Computed values

transition-state theory on HSE06-D3(BJ)//r2SCAN+rVV10 run on H-terminated Si(111) except at the reaction site, reaction Si2H6(g) → SiH3* + SiH3* (dissociative adsorption) at two neighbouring top atoms (bare Si and bare Si), lateral cell area of 1.15 nm² (remark: r2SCAN+rVV10 missed its lab check on barriers) finished: lg(r/s⁻¹) per free surface site, gas → TS, 1 Torr, 400 °C = 1.5, lg(r/s⁻¹) per free surface site, gas → TS, 1 Torr, 600 °C = 1.8, lg(r/s⁻¹) per free surface site, gas → TS, 1 Torr, 800 °C = 2.1, lg(r/s⁻¹) per free surface site, gas → TS, 1 Torr, 1000 °C = 2.3, base-10 logarithm of the rate constant (s⁻¹) at 400 °C, with the adsorbed state as the initial state = 7.5, base-10 logarithm of the rate constant (s⁻¹) at 600 °C, with the adsorbed state as the initial state = 8.5
HSE06 run on wurtzite Al0.75Sc0.25N co-doped with Mg (8.33% of cation sites) and Zr (8.33% of cation sites), 0 GPa, Al28Sc12Zr4Mg4N48 quasirandom supercell, single configuration, one polar domain (remark: not checked against measurements) finished: elastic stiffness coefficient c11 (Voigt notation) = 295 GPa, elastic stiffness coefficient c12 (Voigt notation) = 145 GPa, elastic stiffness coefficient c13 (Voigt notation) = 132 GPa, elastic stiffness coefficient c33 (Voigt notation) = 187 GPa, elastic stiffness coefficient c44 (Voigt notation) = 101 GPa
PBEsol ΔSCF on r2SCAN geometries run on cubic Y2O3 (Ia-3, #206), vacancy–nitrogen defect pair (V_{O}–N_{O}), charge +1, atom: Y with 1 N at 2.17 Å and 4 O at 2.18 to 2.31 Å, 2.2 Å from the defect (remark: such values missed their lab check, which had only other elements) finished: Y 3d XPS chemical shift vs. the equivalent site in the defect-free crystal = -0.40 eV, Y 3d core-level binding energy shift relative to the average over Y sites in the perfect crystal = -0.43 eV
ωB97M-V/SMD//B3LYP-D4 run on second transition state in the aqueous cleavage of the Ga-O bond of [Ga(OH)3-OSi(OH)3]⁻ (a cluster model of a silicate of Ga) by HF, 3 further explicit waters, etchant at 1 mol/L, a path on which the metal first binds the new group; at this point: 2 H transfers finished: Wiberg index of the scissile Ga–O bond to the leaving group = 0.40, intrinsic atomic orbital (IAO) charge on the Ga center = 1.32 e, intrinsic atomic orbital (IAO) charge of the departing oxygen = -1.00 e
ωB97X-D3(BJ) run on product complex that precedes separation into CH3OH and SiCl(OSiH3)3 in the vapor-phase HCl + Si(OCH3)(OSiH3)3 reaction, singlet; second reactant: a molecular model of a methoxy group; surface modeled: silica finished: r_Si–Cl (bond formed during the reaction) = 2.06 Å, Mayer bond order of the Si–Cl bond formed in the reaction = 1.09
harmonic transition-state theory on RPBE//rev-vdW-DF2 run on cleavage of one Al–Cl bond in adsorbed Al(CH3CH(CH2)CH3)Cl2 to give adsorbed Al(CH3CH(CH2)CH3)Cl and Cl on Al-terminated Al3Ta(110) finished: log10(k_f/s⁻¹) at 200 °C = 9.2, log10(k_f/s⁻¹) at 300 °C = 9.9, log10(k_f/s⁻¹) at 400 °C = 10.4, log10(k_rev/s⁻¹) at 300 °C, per site at unit coverages = 11.6, log10 γ at 300 °C, γ = reaction probability per gas-surface collision = -0.5
r2SCAN+rVV10 run on amorphous carbon-doped silicon oxide (SiCOH) with a methyl/Si molar ratio of unity (represented by Si22C22O33H66), reaction Si-CH3 + H2O → Si-OH + CH4 of one molecule with one Si-CH3 bond, in the cleavage product of one 1.84 Å bond selected for a low-lying TS, attacked Si originally coordinated to 3 O and 1 C, departing C to 3 H and 1 Si at 111°, 111° and 112° relative to that bond (remark: the glass is a bond-switching model) finished: distance between the attacked Si and the O of the molecule = 1.62 Å
binary-encounter-Bethe (BEB) theory on Hartree-Fock orbitals with an ωB97M-V threshold run on gaseous Si(OtBu), name: (tert-butoxo)silicon (remark: not checked against measurements) finished: peak value of the total electron ionisation cross-section Q_ion = 15.4 Å², position of the maximum in the electron ionisation cross-section = 72 eV
r2SCAN+rVV10 run on Pca21-phase HfO2 with lanthanum on 6.25% of its cation sites, 1.56% of its O sites vacant to compensate and a further 3.12% vacant without compensation, stress-free, Hf30La2O61 SQS supercell, one configuration finished: Q_Bader(La), mean = 2.04 e, Q_Bader(Hf), mean = 2.65 e, Q_Bader(O), mean = -1.37 e
RPBE run on L12 ScAl3, silver substituting for scandium (Ag_{Sc}) (remark: not checked against measurements) finished: elastic dipole P, with P_ij = P δ_ij (positive for expansion of the host) = 0.9 eV
r2SCAN+rVV10 run on oxygen-deficient ferroelectric o-phase HfO2 (Pca2_1), uncompensated, O-site vacancy fraction 3.12%, Hf32O62 cell at zero stress, most favorable ferroelectric switching path found without constraints in 32 formula units (remark: not checked against measurements; may be too low; a path that begins at a vacancy wasn't tried) finished: energy barrier to polarisation reversal, ΔE_b = 60.3 meV per formula unit
B3LYP-D4/C-PCM with no outer waters run on [Ti(C2H4NO2)2(OH)2](aq), distorted octahedral, singlet, ligand bound by 2 amine N and 2 carboxyl O; ligand, in any protonation state: glycinate finished: largest harmonic vibrational wave number ν̃ = 3813 cm^-1
harmonic transition-state theory on RPBE//rev-vdW-DF2 run on the reaction Ru(PhEt)(chd)* + O* → Ru(cyclo[CH2CHCHCHCHCH])(PhEt)* + OH* on Ru(10-15), PhEt: ethylbenzene, chd: 1,3-cyclohexadiene (remark: a bond is so stretched that an adsorbate may be little more than its pieces; the barrier may be far too high, as the path may not begin at the reactant's lowest pose) finished: lg(k_f/s⁻¹) at 200 °C, site-normalised, unit coverages = -5.2, lg(k_f/s⁻¹) at 300 °C, site-normalised, unit coverages = -2.0, lg(k_f/s⁻¹) at 400 °C, site-normalised, unit coverages = 0.2
r2SCAN+rVV10 run on amorphous SiO2 with 4.1 OH per 100 Å² of surface, reaction [C4H9O3P]H* + MoOCl4 → [C4H9O3P]MoOCl3* + HCl at a full inhibitor layer of butylphosphonic acid (bound by BuPO3H2 + OH* → PC4H10O3* + H2O; 3.4 per nm²), slab cell with a surface area of 1.45 nm² (remark: not checked against measurements; a chelated product may be lower; one patch of a glass that a learned potential made; the slab has a lower form) finished: reaction energy between isolated reactants and isolated products = -0.05 eV
r2SCAN+rVV10 run on a-BN (sp²), reaction B-N + H2 → B-H + H-N of one molecule with one B-N bond, attack at the B of one BN3 unit, 1.46 Å bond taken as typical, leaving N shared by 3 B at 119° and 129° to this bond (remark: the glass is a bond-switching model) finished: computed zone-center band gap of the bare supercell before adding the molecule = 2.40 eV, computed supercell band gap at Γ with the unreacted molecule nearby = 2.40 eV
HSE06 on r2SCAN geometries run on amorphous phase of In-Ga-Zn-O with 2:2:1 cation stoichiometry, O atom (bonded to 3 In and 1 Ga at 1.94 to 2.36 Å), defect-free quenched configuration #1 (remark: such values missed their lab check; a learned potential made the glass) finished: ¹⁷O C_Q = 3.03 MHz